Calculated properties

| crystal | symmetry | case | method | remark | result |
|---|---|---|---|---|---|
| D019 MgCd3 | P63/mmc | (0001) facet, 7.6 Å thick film | PBE | doubtful | electronic DOS in a window of about ±0.2 eV centered on the Fermi energy 0.384 states/eV per atom |
| RhCo | - | (100)-oriented slab, ~8 Å thick ({0001} of the parent hexagonal lattice), outermost Co replaced by Ru | PBEsol | - | electronic DOS in a window of about ±0.2 eV centered on the Fermi energy 1.527 states/eV per atom; spin polarization near the Fermi level 7.81 %; largest atomic spin magnetic moment 1.421 μ_B |
| NiCu | P-6m2 | (11-20) facet, 4.9 Å thick film | r2SCAN | - | electronic DOS in a window of about ±0.2 eV centered on the Fermi energy 0.771 states/eV per atom; spin polarization near the Fermi level -55.60 %; largest atomic spin magnetic moment 0.764 μ_B |
| C40 VSi2 | P6422 | (0001) surface, 12.6 Å film | WC | - | electronic DOS in a window of about ±0.2 eV centered on the Fermi energy 0.634 states/eV per atom; spin polarization near the Fermi level -5.45 %; largest atomic spin magnetic moment 0.865 μ_B |
| Ag2Al5 | R-3m | (11-20) facet, 7.2 Å thick film | r2SCAN | - | electronic DOS in a window of about ±0.2 eV centered on the Fermi energy 0.312 states/eV per atom |
| V2MnFe | P4/mmm | (110) facet, 8.0 Å thick film | optB88-vdW | doubtful | electronic DOS in a window of about ±0.2 eV centered on the Fermi energy 0.859 states/eV per atom |
| Fe2CoNi | P4/mmm | (110) surface, 8.1 Å film | PBE | doubtful: the cells may differ in a second way, such as a distortion that only some of them made, so their differences needn't come from the stated change | electronic DOS in a window of about ±0.2 eV centered on the Fermi energy 0.780 states/eV per atom; spin polarization near the Fermi level -61.52 %; largest atomic spin magnetic moment 2.898 μ_B |
| LaAl2Ge2 | P-3m1 | (11-20) facet, 6.5 Å thick film | PBEsol | - | electronic DOS in a window of about ±0.2 eV centered on the Fermi energy 0.331 states/eV per atom |
| dibarium nitride (Ba2N) | R-3m | (11-20) facet, 3.9 Å thick film | AM05 | - | electronic DOS in a window of about ±0.2 eV centered on the Fermi energy 0.287 states/eV per atom |
| gamma′-TiNi3 | - | - | r2SCAN+rVV10 | - | electronic DOS in a window of about ±0.2 eV centered on the Fermi energy 0.388 states/eV per atom; average electron speed at the Fermi level 2.160 10⁵ m/s |
| white tin (tin) | - | (100) facet, 5.9 Å thick film | LDA | - | electronic DOS in a window of about ±0.2 eV centered on the Fermi energy 0.660 states/eV per atom |
| titanium sesquioxide (Ti2O3) | R-3c | (0001) facet, 9.2 Å thick film | LDA | - | electronic DOS in a window of about ±0.2 eV centered on the Fermi energy 0.972 states/eV per atom |
| MoPt | Pmma | (001) surface, 4.9 Å film | PBEsol | - | electronic DOS in a window of about ±0.2 eV centered on the Fermi energy 0.914 states/eV per atom |
| Na2CuO2 | Immm | (010) facet, 9.1 Å thick film | RPBE | - | electronic DOS in a window of about ±0.2 eV centered on the Fermi energy 0.675 states/eV per atom; largest atomic spin magnetic moment 0.000 μ_B |
| WC-type NbN | P-6m2 | (11-20) surface, 4.4 Å film | PBE | - | electronic DOS in a window of about ±0.2 eV centered on the Fermi energy 0.793 states/eV per atom |
| Hf2ZrSe3Te3 | Cm | free-standing 2D crystal, 1-layer | optB88-vdW | - | electronic DOS in a window of about ±0.2 eV centered on the Fermi energy 0.145 states/eV per atom |
| face-centered cubic aluminum | - | (311) facet, 10.9 Å thick film | PW91 | - | electronic DOS in a window of about ±0.2 eV centered on the Fermi energy 0.441 states/eV per atom |
| PdSe2 | Pa-3 | (010) surface, 6.4 Å film | PBE | - | electronic DOS in a window of about ±0.2 eV centered on the Fermi energy 0.281 states/eV per atom |
| MoNi | - | (110)-oriented slab, around 11 Å thick, {100} surface in the parent cubic setting, substitutional Pt on the outermost Ni sites | PBE | - | electronic DOS in a window of about ±0.2 eV centered on the Fermi energy 1.037 states/eV per atom |
| SrCu2Sb2 | P4/nmm | (100) facet, 6.9 Å thick film | vdW-DF | - | electronic DOS in a window of about ±0.2 eV centered on the Fermi energy 0.507 states/eV per atom |
| ZrTiSi2 | Pmn21 | (100) surface, 5.5 Å film | PBE | - | electronic DOS in a window of about ±0.2 eV centered on the Fermi energy 0.542 states/eV per atom |
| lutetium nickel borocarbide (LuNi2B2C) | I4/mmm | (100) facet, 3.4 Å thick film | PBEsol | - | electronic DOS in a window of about ±0.2 eV centered on the Fermi energy 0.511 states/eV per atom |
| AuAg | Pmmn | (010) facet, 6.1 Å thick film | revPBE | - | electronic DOS in a window of about ±0.2 eV centered on the Fermi energy 0.350 states/eV per atom |
| W2CoB2 | Immm | (100) facet, 6.3 Å thick film | PBE | - | electronic DOS in a window of about ±0.2 eV centered on the Fermi energy 0.551 states/eV per atom |